DFT results

At the r2SCAN on r2SCAN+rVV10 geometries level, a slab model of the tetragonal HfO2 (101) surface (P42/nmc, free-standing, 6 cation layers) (indexed on a 3.6 × 3.6 × 5.2 Å cell, bare, doped with 1 N for O and 1 F for O per 45 Å² cell, dopants in the second cation layer) (remark: not checked against measurements; includes the doped film's leaving its phase) shows a solution energy (taking up HF and NH3 and giving off H2O) of 0.736 eV per N and a change on doping in the vacuum-level step (face near the dopants minus far face) of -2.39 eV.